Computed values

Formula & System & Theory & Remark & Result \\
\hline
near-interface arsenic vacancy in the Al2O3/Ga-terminated GaAs(001) stack & 7.6 Å into the GaAs from interface 1, the upper cation-terminated (001) face of GaAs against Al2O3, at a site bonded to 4 Ga & HSE06 & one site in one model; a metastable level; this method missed its lab check; includes rebonding & ET,vert(0→-1) − EV(GaAs) 1.13 eV; energy gained by relaxing the defect in charge state -1 from the geometry of charge state 0 0.53 eV; ET,vert(-1→0) − EV(GaAs) 0.11 eV; energy gained by relaxing the defect in charge state 0 from the geometry of charge state -1 0.50 eV; mass-weighted displacement ΔQ between charge states 0 and -1 13.3 amu^½ Å \\
interstitial H near the HfO2/GaAs(110) interface & 1.7 Å into the amorphous HfO2 from interface 2, the lower (110) face of GaAs against HfO2, bonded to 1 O at charge +1, bonded to 1 Ga + 1 Hf at charge -1 & HSE06 & one site in one model; one charge is only metastable; the H stays a proton, with its electrons on the stack's own atoms; this method missed its lab check & ET,vert(0→+1) − EV(GaAs) 0.92 eV; energy gained by relaxing the defect in charge state +1 from the geometry of charge state 0 0.65 eV; mass-weighted displacement ΔQ between charge states +1 and 0 5.5 amu^½ Å \\